First-principles data

crystal  space group  system  method  result
ZrWC2  P-6m2, no. 187  hafnium-for-zirconium substitution, 25% Hf doping  DFT-PBEsol  lattice constant a 3.034 Å; lattice constant c 5.773 Å; mean distance from the doped site to its 6 nearest neighbours 2.343 Å; change in volume per atom -0.411 %
Ti2TaNbNi4Al8  Fmm2, no. 42  -  DFT-PBEsol  energy of formation -0.31 eV per atom
rock-salt yttrium nitride  Fm-3m, no. 225  (110) surface, film 8.7 angstroms in thickness  DFT-PBEsol  work function 2.68 eV
KMo2AgC2  P-6m2, no. 187  neutral molybdenum-site vacancy, 24 atoms per supercell  DFT (LDA)  density of states within about 0.4 eV of the Fermi level 0.582 states/eV per atom
ScTiN2  Pmmn, no. 59  zirconium-for-titanium substitution, substitution level 1/8  DFT-PBE  lattice constant a 3.101 Å; lattice constant b 4.403 Å; lattice constant c 6.236 Å; mean distance from the doped site to its 6 nearest neighbours 2.216 Å; change in volume per atom 1.807 %
PtAgCuIn  Pmmm  Au substituting for Pt, 25% Au  revPBE  density of states within about 0.4 eV of the Fermi level 0.361 states/eV per atom
TiPtSi  F-43m, no. 216  (110) surface, film 8.3 angstroms in thickness  rev-vdW-DF2  electron affinity 4.23 eV
zinc-blende copper(I) chloride  F-43m, no. 216  (110) surface, film 11.2 angstroms in thickness  DFT-PBEsol  ionization potential 5.43 eV